Formula	Space group	Theory	Cell volume per atom [Å³/atom]
MoZr₃	No. 129	r2SCAN meta-GGA	21.0